When a Be atom occupying an Al lattice site (Be$_{Al}$) in corundum (Al$_2$O$_3$) (q = +2, point group C3) is calculated with RPBE at r²SCAN's lattice (remark: the ground state's spin is unsure), the ⟨d(Be–O)⟩ over 3 O neighbors of the defect Be is 1.583 angstrom.